Computed values

rev-vdW-DF2 predicts that the reaction Cu(P(CH3)3)(Cp)* → Cu(Cp)* + P(CH3)3* on Al-terminated θ-CuAl2(001) precovered with 16.4 H per nm² (surface cell area 1.83 nm²) (remark: the surface itself rearranges; the layer rearranges into a higher form than its reference, and a lower one may exist; may include a further rebuilding of the surface) has a Cu-P distance in the transition state (breaking bond) of 3.09 Å, a magnitude of the transition state's imaginary frequency (rigid slab) of 29 cm-1, a net Bader charge on the adsorbate in the transition state of -0.97 e and a zero-point correction to the forward barrier of -0.02 eV.